First-principles data

nitrogen incorporated in place of oxygen in an amorphous In-Zn-O network (In-to-Zn ratio of 1 to 1), site-averaged (n = 5), defect anion environment 1 In + 3 Zn, EF at the conduction band minimum, reference states ½N2 and ½O2 by HSE06 hybrid DFT (remark: a learned potential made the glass; not checked against measurements, and a related check on crystals missed) -> E^f (q = -1) 4.22 eV
a-SiO2 with a surface OH coverage of 4.1 per nm², inhibitor layer of butyltrihydroxysilane (bound by Si(nBu)(OH)3 + H* → SiC4H11O2* + H2O), grafting density 0.7 molecules/nm², 1.45 nm² simulation cell by r2SCAN+rVV10 (remark: one patch of a glass that a learned potential made; the slab has a lower form) -> average Si-O distance in the surface bonds 1.62 Å, mean qB of the largest adsorbed fragment of each molecule 0.88 e, change in the cell's dipole moment from the uninhibited surface (positive if its positive end points outward) 0.47 e Å
adsorbed SiCl2I2 on Ni/Si-terminated NiSi(111) by rev-vdW-DF2 -> shortest interfacial I–Si bond, adsorbate I to surface Si 3.14 Å, longest Cl–Si bond in the adsorbed species 2.05 Å, longest Si–I bond in the adsorbed species 2.49 Å
gas-phase dissociation SiMe(NHMe) → SiMe + NHMe by ωB97M-V//ωB97X-D3(BJ) (remark: not checked against measurements) -> BDE(0 K) 4.35 eV